the Mg-Zr-Rh compound MgZr₂Rh₂ (space group #71) was studied in r2SCAN, where its DOS at E_F equals 0.70 per eV per atom.
Within r2SCAN, LaScZn2In2 (space group P3m1) is found to have a plasma frequency of 2.22 eV, a square root of the mean-square Fermi velocity of 4.67 ×10⁵ m/s, a ρλ of 49.0 ×10⁻¹⁶ Ω m², a lowest plasma frequency ω_p of 1.19 eV, an ω_p,max of 2.59 eV and a product of resistivity and electron mean free path along the most favourable axis of 37.4 ×10⁻¹⁶ Ω m².
Within r2SCAN, ordered Mo₃Ge₀.₇₅Si₀.₂₅ (space group #47) is found to have a ρ × λ (worst axis) of 11.2 ×10⁻¹⁶ Ω m².
the W-Rh-Pt compound W₂Rh₅Pt (space group #38) was studied in r2SCAN (remark: metallic, and in good metals electrons carry most of the heat), where its B/G equals 2.32, its longitudinal elastic wave velocity (v_l) equals 5.58 km s⁻¹, its shear-wave speed c_s equals 2.92 km s⁻¹, its mean sound velocity v_m equals 3.27 km s⁻¹, its Debye temperature equals 401 K and its minimal lattice thermal conductivity (k_min) equals 1.1 W/(m·K).
Within r2SCAN, RhAu5Zn6 (space group Immm) is found to have a DOS at E_F of 0.32 per eV per atom.
the Pd-Cu compound Pd₃Cu₅ (space group #65) was studied in r2SCAN, where its E_f equals -0.1 eV per atom.
Within r2SCAN, the yttrium manganese selenide YMn₂Se₄ (space group #63) is found to have an Y atomic magnetic moment μ(Y) of 0.06 μB and a Mn atomic magnetic moment μ(Mn) of 4.17 μB.
Within r2SCAN, the Mg-Zn-Ga compound MgZn₆Ga₂ (space group #71) is found to have an average volume of magnesium atoms by Bader partitioning of 6.5 Å^3, an average volume of zinc atoms by Bader partitioning of 17.6 Å^3 and an average volume of gallium atoms by Bader partitioning of 17.1 Å^3.
Within r2SCAN+rVV10, K3Dy3US8 (space group R-3m) is found to have a density of states effective mass for electrons of 8.6 m₀, a N_c at 300 K of 6.3e+20 cm^-3, an E(next same-spin CB) − E(lowest CB) of 0.13 eV, an effective mass of a hole (m*_h) of 22 m₀, a m_dh* of 11 m₀ and an effective density of states in the valence band at 300 K of 8.6e+20 cm^-3.
the Ir-Pd-Ga compound IrPd₂Ga₈ (space group #12) was studied in r2SCAN, where its plasma frequency equals 4.86 eV, its square root of the mean-square Fermi velocity equals 6.90 ×10⁵ m/s, its ρλ equals 15.9 ×10⁻¹⁶ Ω m², its lowest plasma frequency ω_p equals 3.98 eV, its ω_p,max equals 5.81 eV and its product of resistivity and electron mean free path along the most favourable axis equals 12.5 ×10⁻¹⁶ Ω m².
the lutetium nickel germanide LuNiGe₂ (space group #63) was studied in r2SCAN, where its real part of the dielectric function at 633 nm equals 4.5 and its imaginary relative permittivity (2nk) at 633 nm equals 16.
Within r2SCAN+rVV10, F2 H4 N2 Si1 (space group #12) is found to have a hole effective mass along b of 0.44 m₀.
Within r2SCAN, the Sc-Pt-Al compound ScPt₄Al₃ (space group #166) is found to have a zz component of the Sc electric-field-gradient tensor in its principal axis system of -0.91 ×10²¹ V/m², a Sc quadrupolar asymmetry parameter η_Q of 0.00, a Sc quadrupolar coupling magnitude of 4.85 MHz and a highest zero-field quadrupole resonance frequency of the Sc nuclei of 1.04 MHz.
the Zr-Nb-In compound ZrNbIn₂ (space group #123) was studied in r2SCAN, where its ħω_p (intraband, unscreened) equals 4.63 eV, its minimum Drude plasma frequency over polarization directions equals 4.31 eV, its lowest plasmon energy equals 14.48 eV, its α_s (opaque sample) equals 45 %, its light transmittance τ_v of a 10 nm layer equals 31 % and its width of the hyperbolic frequency range equals 0.00 eV.
the La-Pt-Al compound La₂Pt₇Al₁₂ (space group #174) was studied in r2SCAN, where its average interband contribution to Im(ε) in the 800–2500 nm range equals 40.
the Ag-Au compound AgAu (space group #51) was studied in r2SCAN, where its smallest silver–silver separation d_min equals 2.86 Å and its smallest gold–gold separation d_min equals 2.86 Å.